| Formula | Space group | Case | Functional | Density of states within about 0.4 eV of the Fermi level [states/eV per atom] |
|---|---|---|---|---|
| Ta4Nb4CN3 | P3m1, trigonal | Sb incorporated on the Ta sublattice (SbTa) (site 2 of 4), 1 in 16 | r2SCAN+SOC | 0.426 |
| Ti3NbC2N2 | Pm, monoclinic | neutral Ti vacancy (VTi) (site 2 of 4), 32-atom cell | HSE06 | 0.229 |